{"formula": "pristine W(110)", "case": "reaction Hf(NMe2)4 → C8H23HfN4* + H* (by C-H scission; Hf(NMe2)4 = tetrakis(dimethylamido)hafnium) at a full inhibitor layer of butylphosphonic acid (bound by BuPO3H2 → PC4H10O3* + ½ H2; 5.4 per nm²), less one molecule per cell,, A = 1.48 nm², P = 10 Pa", "xc": "transition-state theory on optB88-vdW//r²SCAN+rVV10", "remark": "not checked against measurements; from a constrained structure, not a true saddle; the final products' energy is unknown; the reference layer relaxed to a lower form; with estimated vibrations", "base-10 logarithm of the per-site net rate in s⁻¹ at 150 °C, assuming no competing reactions": -48.2, "base-10 logarithm of the per-site net rate in s⁻¹ at 250 °C, assuming no competing reactions": -40.3, "base-10 logarithm of the per-site net rate in s⁻¹ at 350 °C, assuming no competing reactions": -34.9}
{"formula": "initially bare Pt(111), after adsorbing 11.2 I per nm²", "case": "removal of one surface atom as PtI4(g), 0.80 nm² cell", "xc": "r²SCAN+rVV10", "remark": "not checked against measurements; a rebuilt layer, which a real surface needn't reach; an upper bound", "lowest removal energy found among the sites, with any ligands supplied by the surface [eV]": 2.75}